DFT results

Within r²SCAN+SOC, a Li atom occupying a Cu lattice site (Li<sub>Cu</sub>) (next to 4 Cu, 4 Mg and 4 Pd) in Mg<sub>2</sub>Pd<sub>3</sub>Cu<sub>3</sub> (Pmmm) (1-in-12 replacement) (remark: doubtful: it includes the strain energy of another functional's geometry) is found to have a substitution energy E<sub>sub</sub> of -0.18 eV.
A Si atom occupying an Al lattice site (Si<sub>Al</sub>) (next to 10 Al, 1 Mo and 1 Ta) in TaMoCo<sub>3</sub>Al<sub>7</sub> (P1) (1-in-21 replacement) was studied in r²SCAN+rVV10, where its substitution energy E<sub>sub</sub> equals 0.14 eV.
Cu substituting for Ge in Cd2GeAs4 (Pnma) (1 in 4) was studied in r²SCAN+rVV10 (remark: doubtful), where its substitution energy E<sub>sub</sub> equals 1.62 eV.
A Ge atom occupying an Al lattice site (Ge<sub>Al</sub>) (next to 4 Al, 2 Ir and 6 Pt) in IrPt<sub>2</sub>Al<sub>3</sub> (Fmmm) (1-in-12 replacement) was studied in HSE06 hybrid DFT, where its substitution energy E<sub>sub</sub> equals 2.13 eV.
Within r2SCAN meta-GGA, a Na atom occupying a Ca lattice site (Na<sub>Ca</sub>) (next to 5 Ca, 8 Mg and 1 Sc) in Ca<sub>3</sub>Mg<sub>4</sub>Sc (P4/mmm) (1-in-12 replacement) (remark: doubtful: it includes the strain energy of another functional's geometry) is found to have a substitution energy E<sub>sub</sub> of 0.58 eV.
Within GGA-PBEsol, a Pt atom occupying a Ni lattice site (Pt<sub>Ni</sub>) in YRh<sub>2</sub>NiSi<sub>2</sub> (Imma) (1-in-6 replacement) is found to have a substitution energy E<sub>sub</sub> of -0.32 eV.
Within GGA-PBEsol, Al substituting for Hg (4-fold site) in Rb5Hg19 (I4/m) (1 in 19) is found to have a substitution energy E<sub>sub</sub> of 0.68 eV.
A Br atom occupying a C lattice site (Br<sub>C</sub>) (4-fold site) in Al<sub>6</sub>C<sub>3</sub>N<sub>2</sub> (R-3m) (1-in-9 replacement) was studied in PET-MAD-S 1.6+D3(BJ) (machine-learned potential), where its substitution energy E<sub>sub</sub> equals 2.46 eV.
Within SevenNet-0 (machine-learned potential), a Ge atom occupying a Ga lattice site (Ge<sub>Ga</sub>) (site 2 of 5) in ZnIn<sub>4</sub>Ga<sub>5</sub> (P1) (1-in-15 replacement) is found to have a substitution energy E<sub>sub</sub> of 0.21 eV.
Within rev-vdW-DF2, a Pt atom occupying an Ag lattice site (Pt<sub>Ag</sub>) in Ca<sub>2</sub>AgSi<sub>3</sub> (Fmmm) (1-in-4 replacement) is found to have a substitution energy E<sub>sub</sub> of -1.90 eV.
Within mBEEF, a Re atom occupying a Bi lattice site (Re<sub>Bi</sub>) in kawazulite (Bi<sub>2</sub>Te<sub>2</sub>Se) (1-in-14 replacement) (remark: doubtful: it includes the strain energy of another functional's geometry) is found to have a substitution energy E<sub>sub</sub> of 2.55 eV.
A Ga atom occupying an In lattice site (Ga<sub>In</sub>) in Mg<sub>2</sub>TiRh<sub>4</sub>In (P4/mmm) (1-in-4 replacement) was studied in r²SCAN+D3(BJ), where its substitution energy E<sub>sub</sub> equals -0.48 eV.
Within r²SCAN+rVV10, an Au atom occupying a Zn lattice site (Au<sub>Zn</sub>) (site 2 of 2) in MgRh<sub>4</sub>Zn<sub>2</sub>Ge (P4/mmm) (1-in-8 replacement) is found to have a substitution energy E<sub>sub</sub> of 1.37 eV.
An Al atom occupying a Si lattice site (Al<sub>Si</sub>) in LaV<sub>2</sub>Si<sub>2</sub>C (P4/mmm) (1-in-8 replacement) was studied in r²SCAN+SOC, where its substitution energy E<sub>sub</sub> equals 0.69 eV.
Within PET-OMat-S (machine-learned potential), Li substituting for Zn (site 3 of 3) in Hg3Zn3S4Se2 (Pmm2) (1 in 6) is found to have a substitution energy E<sub>sub</sub> of -0.12 eV.
A Fe atom occupying an Ir lattice site (Fe<sub>Ir</sub>) (4-fold site) in Mg<sub>2</sub>Ir<sub>5</sub>AlB<sub>2</sub> (P4/mbm) (1-in-20 replacement) was studied in GGA-PBEsol, where its substitution energy E<sub>sub</sub> equals 0.62 eV.
Within r2SCAN meta-GGA, a Sn atom occupying an In lattice site (Sn<sub>In</sub>) in CdIn<sub>2</sub>Se<sub>4</sub> (I4<sub>1</sub>/amd) (1-in-8 replacement) is found to have a substitution energy E<sub>sub</sub> of 1.09 eV.
A Mg atom occupying a Ge lattice site (Mg<sub>Ge</sub>) in rutile GeO<sub>2</sub> (P4<sub>2</sub>/mnm) (1-in-8 replacement) was studied in HSE06 hybrid DFT (remark: doubtful: it includes the strain energy of another functional's geometry), where its substitution energy E<sub>sub</sub> equals 3.34 eV.
Ni substituting for Zn in spinel ZnGa2O4 (Fd-3m) (1 in 4) was studied in r2SCAN meta-GGA (remark: doubtful: the run may have ended in a false, metastable or unconverged electronic or spin state), where its substitution energy E<sub>sub</sub> equals 2.31 eV.
Within MS-PBEl, a Sc atom occupying a Ta lattice site (Sc<sub>Ta</sub>) in TiTaMo<sub>2</sub> (P4/mmm) (1-in-8 replacement) (remark: doubtful: it includes the strain energy of another functional's geometry) is found to have a substitution energy E<sub>sub</sub> of 1.59 eV.
A Pt atom occupying an Ir lattice site (Pt<sub>Ir</sub>) in Ca<sub>2</sub>IrRh<sub>3</sub> (R-3m) (1-in-4 replacement) was studied in DFT-LDA (remark: doubtful: it includes the strain energy of another functional's geometry), where its substitution energy E<sub>sub</sub> equals -0.93 eV.
A substitutional fluorine impurity at the oxygen site (F_O) in Sr2ScRuO6 (R-3, no. 148) (substitution level 1/18) was studied in HSE06 hybrid DFT (remark: not the ground state), where its substitution energy E<sub>sub</sub> equals -1.48 eV.
A Mo atom occupying a P lattice site (Mo<sub>P</sub>) in Cu<sub>3</sub>PSe<sub>4</sub> (I-42m) (1-in-5 replacement) was studied in GGA-PBEsol, where its substitution energy E<sub>sub</sub> equals 0.04 eV.
Within GGA-PBEsol, a Sn atom occupying an Al lattice site (Sn<sub>Al</sub>) in Sc<sub>3</sub>InAl<sub>2</sub>N<sub>6</sub> (Pmmm) (1-in-8 replacement) is found to have a substitution energy E<sub>sub</sub> of 3.40 eV.
Within HSE06 hybrid DFT, Sn substituting for Si in Sc3MnAl3Si2 (P31m) (1 in 6) (remark: not the ground state; doubtful) is found to have a substitution energy E<sub>sub</sub> of 0.77 eV.
A Pb atom occupying an In lattice site (Pb<sub>In</sub>) (site 5 of 6) in ordered InP<sub>0.625</sub>As<sub>0.375</sub> (Cm) (1-in-16 replacement) was studied in GGA-PBEsol (remark: doubtful), where its substitution energy E<sub>sub</sub> equals 1.23 eV.
Within PET-OMAD-S (machine-learned potential), a Ba atom occupying a La lattice site (Ba<sub>La</sub>) (12-fold site) in La<sub>5</sub>Cu<sub>2</sub>Bi (I4/mcm) (1-in-20 replacement) is found to have a substitution energy E<sub>sub</sub> of 0.39 eV.
An Ir atom occupying a Pt lattice site (Ir<sub>Pt</sub>) in Fe<sub>2</sub>Pt (Fd-3m) (1-in-8 replacement) was studied in r²SCAN+rVV10 (remark: doubtful: it includes the strain energy of another functional's geometry), where its substitution energy E<sub>sub</sub> equals 0.54 eV.
Within PET-MAD-S 1.6 (machine-learned potential), a Ge atom occupying an In lattice site (Ge<sub>In</sub>) (next to 12 Cu, 3 In and 1 Mg) in MgCu<sub>8</sub>In<sub>3</sub> (P3m1) (1-in-9 replacement) is found to have a substitution energy E<sub>sub</sub> of 0.71 eV.
Within optB88-vdW, a Bi atom occupying a Te lattice site (Bi<sub>Te</sub>) in Pb<sub>2</sub>CdSeTe<sub>2</sub> (P-3m1) (1-in-8 replacement) (remark: doubtful: it includes the strain energy of another functional's geometry) is found to have a substitution energy E<sub>sub</sub> of 1.58 eV.
An As atom occupying a Sn lattice site (As<sub>Sn</sub>) in Ag<sub>2</sub>Sn (C2/m) (1-in-12 replacement) was studied in mBEEF (remark: doubtful: it includes the strain energy of another functional's geometry), where its substitution energy E<sub>sub</sub> equals 0.29 eV.
Within N12, Sn substituting for As (site 2 of 3) in SrPt4As6 (C2/c) (1 in 24) (remark: doubtful: it includes the strain energy of another functional's geometry) is found to have a substitution energy E<sub>sub</sub> of 0.99 eV.